DFT results

Formula, Symmetry, Case, Functional, Remark, Result
CoNiSn8, "C222, No. 21", -, MACE-MPA-0 (machine-learned potential), -, isotropic shear modulus μ (Hill approximation) 23.10 GPa; Hill-averaged Young's modulus 61.63 GPa; isotropic Poisson ratio (VRH) 0.334; longitudinal wave velocity of the polycrystalline aggregate 3.464 km/s; aggregate shear-wave velocity VS 1.730 km/s; Debye temperature derived from elastic moduli 203.3 K
CrFe2Co2Ni7, "P-4m2, No. 115", -, MACE-MPA-0 (machine-learned potential), -, isotropic shear modulus μ (Hill approximation) 107.9 GPa; Hill-averaged Young's modulus 275.1 GPa; elastic constant C11 304.0 GPa; elastic constant C12 152.1 GPa; elastic constant C13 154.6 GPa; elastic constant C33 301.4 GPa
ScTaP2, "P-3m1, No. 164", -, PET-MAD-S 1.6 (machine-learned potential), -, isotropic shear modulus μ (Hill approximation) 78.75 GPa; Hill-averaged Young's modulus 196.2 GPa; elastic constant C11 207.7 GPa; elastic constant C12 78.51 GPa; elastic constant C13 91.35 GPa; elastic constant C33 223.1 GPa
MoSSe, "P6_3mc, No. 186", -, GFN1-xTB (tight binding), doubtful: it relaxed to a cell whose proportions differ from the given one's by over 8%, isotropic shear modulus μ (Hill approximation) 22.56 GPa; Hill-averaged Young's modulus 58.73 GPa; elastic constant C11 137.4 GPa; elastic constant C12 34.78 GPa; elastic constant C13 10.35 GPa
H12CuGeN2O6, "P-1, No. 2", -, SevenNet-0+D3(BJ) (machine-learned potential), doubtful: it relaxed to a cell whose proportions differ from the given one's by over 8%, isotropic shear modulus μ (Hill approximation) 23.73 GPa; Hill-averaged Young's modulus 61.21 GPa; isotropic Poisson ratio (VRH) 0.290
Nb3WO8, "Cmmm, No. 65", -, PET-OMat-S (machine-learned potential), -, isotropic shear modulus μ (Hill approximation) 91.20 GPa; Hill-averaged Young's modulus 240.0 GPa; isotropic Poisson ratio (VRH) 0.316; longitudinal wave velocity of the polycrystalline aggregate 7.167 km/s; aggregate shear-wave velocity VS 3.717 km/s; Debye temperature derived from elastic moduli 535.4 K
ordered In0.5Al0.5Sb, "R3m, No. 160", lattice fixed to that of InGaSb2, PET-OMat-S (machine-learned potential), -, isotropic shear modulus μ (Hill approximation) 21.57 GPa; Hill-averaged Young's modulus 55.41 GPa; elastic constant C11 76.23 GPa; elastic constant C12 29.17 GPa; elastic constant C13 23.52 GPa; elastic constant C33 80.98 GPa
PbGeSi4N8, "R3m, No. 160", -, PET-MAD-S 1.6 (machine-learned potential), -, isotropic shear modulus μ (Hill approximation) 184.7 GPa; Hill-averaged Young's modulus 439.1 GPa; elastic constant C11 519.5 GPa; elastic constant C12 126.2 GPa; elastic constant C13 80.43 GPa; elastic constant C33 505.4 GPa